First-principles data

- Ti4TaAl5 (P4/mmm): r²SCAN+SOC density of states within about 0.4 eV of the Fermi level 0.736 states/eV per atom
- Y4AuGaO (No. 11), neutral antisite Au on the Ga sublattice, 28 atoms/cell: DFT (PBEsol) density of states within about 0.4 eV of the Fermi level 0.584 states/eV per atom